DFT results

* the reaction Rh(MeCp)(chd)* + O* → Rh(MeCp)* + cyclo[CH(O)CHCH2CH2CHCH]* on Rh(211) precovered with 7.9 O per nm², 1.78 nm² cell, chd: 1,3-cyclohexadiene: optB88-vdW//rev-vdW-DF2 (remark: the same calculation in rev-vdW-DF2 missed its lab check on clean surfaces' barriers; the layer rearranges into a higher form than its reference, and a lower one may exist; an adsorbate's ring lies on the surface, and has nearly left its metal; the barrier may be too low, as DFT didn't follow the whole path; an earlier saddle may be higher) ΔE‡ from the separately adsorbed reactants 1.07 eV